DFT results

* AgBiOSe (P4/nmm, no. 129): DFT (PBEsol) (remark: doubtful) average high-frequency dielectric constant 13.83, polarization-averaged long-wavelength refractive index 3.719
* CsRhS2 (R-3m): DFT (PBEsol) (remark: doubtful) average high-frequency dielectric constant 11.15, Tr(κL)/3 at 300 K 7.115 W/m·K, lattice thermal conductivity κ⊥ (normal to c) at 300 K 9.461 W/m·K, phonon thermal conductivity along the c-axis at 300 K 2.422 W/m·K, directionally averaged lattice thermal conductivity at 300 K without isotope scattering 7.156 W/m·K, polarization-averaged long-wavelength refractive index 3.340
* potassium sodium vanadium oxide (K2NaVO8) (I-42m, no. 121): DFT (PBEsol) (remark: doubtful) average high-frequency dielectric constant 3.035, polarization-averaged long-wavelength refractive index 1.742
* Ca4TeO3 (Pm-3m, no. 221): SOGGA average high-frequency dielectric constant 5.181, polarization-averaged long-wavelength refractive index 2.276, extraordinary minus ordinary refractive index 0.000